Q: What does PBEsol on rescaled r2SCAN geometries give for cleavage through a sheet of Si on Al sites in the (111) plane of cubic Al (Fm-3m, no. 225) (3.63 Si atoms/nm² (1 per 4 primitive surface cells), charge-neutral supercell, cleaved between atomic layers 2.30 Å apart) (remark: the same calculation in r2SCAN missed its lab check)?
A: The change in relaxed work of separation per Si atom (bulk-to-surface segregation energy, negative if embrittling) is -0.08 eV and the change in relaxed work of separation ΔW<sub>sep</sub>/W<sub>sep</sub>,0 relative to the pure crystal is -2.3 %.

Q: What does r2SCAN+rVV10 give for tetragonal (P42/nmc) HfO2 with Y on 18.8% of the cation sites and compensating vacancies on 4.69% of the O sites (stress-free, one quasi-random Hf26Y6O61 cell) (remark: this method missed its lab check; the polar phase is strongly distorted; the tetragonal cell is distorted, and is tetragonal only on average; nearer to cubic than to tetragonal)?
A: The total energy relative to the ferroelectric orthorhombic phase (Pca21) is -52.6 meV per formula unit.

Q: What does HSE06 (relaxed in HSE06) give for oxygen vacancy in 1:2:1 amorphous In-Ga-Zn oxide (In:Ga:Zn cation ratio) (per-site values, averaged) (remark: a learned potential made the glass; not checked against measurements; the RPA puts such levels lower in energy)?
A: The (2+/0) level's depth below the conduction band minimum is 0.22 eV, the +2/0 defect level depth below the conduction band edge (positive = below E<sub>C</sub>), after any hop to a lower-energy site in each charge state is -0.10 eV and the +2/0 transition level below the conduction band, with both charges kept at one site is 0.31 eV.

Q: What does r2SCAN+rVV10//rev-vdW-DF2 give for the reaction Cu(CH3CH(CH2)CH3)* + H* → Cu* + CH3CH(CH3)CH3* on Al-terminated θ-CuAl2(001) (remark: the same calculation in rev-vdW-DF2 missed its lab check; a lower minimum lies just before the saddle)?
A: The transition-state energy relative to the separately adsorbed reactants is 0.57 eV.

Q: What does HSE06 on r2SCAN+rVV10 geometries give for antipolar orthorhombic (Pbca) ZrO2 with Si on 6.25% of the cation sites, with the dopants filling adjacent cation planes in turn, normal to the polar phase's c axis (Zr<sub>30</sub>Si<sub>2</sub>O<sub>64</sub> periodic cell, no epitaxial constraint, relaxed lattice) (remark: not checked against measurements)?
A: The calculated VBM–CBM gap (counting any defect levels) is 5.29 eV.

Q: What does DFT-HSE06 give for a substitutional boron impurity at the carbon site (B<sub>C</sub>) in 4H-SiC (P6<sub>3</sub>mc, no. 186) (4H, site C_k, charge 0, 2S = 1) (remark: rough, as its electronic state depends on the k-points; the force constants are rough)?
A: The on-site force constant of B along the softest direction is 16.0 eV/Å², the intermediate principal value of the onsite force-constant tensor Φ<sub>ii</sub> of the boron atom is 21.2 eV/Å² and the on-site IFC of B (stiffest axis) is 25.9 eV/Å².

Task: estimate the ωB97M-V//ωB97X-D3(BJ) result for V(OH)<sub>3</sub>⁺ formation from gas-phase VO(OH)<sub>3</sub> (e⁻ + VO(OH)<sub>3</sub> → V(OH)<sub>3</sub>⁺ + O + 2e⁻) (remark: not checked against measurements; unsure, as CCSD(T) disagrees).
Answer: thermodynamic threshold (T = 0 K) 13.41 eV

Q: What does RPBE-D3//r2SCAN+rVV10 give for Ta(NtBu)(NEt2)3 adsorbed on fluorinated monoclinic ZrO2(-111), with 18.0 F per nm² (coverage 0.56 per nm², intact) (remark: not checked against measurements; the surface is metastable, as it has a lower form; a bond of the surface opens)?
A: The adsorbate binding energy E<sub>b</sub> (more negative = stronger binding) is -1.88 eV.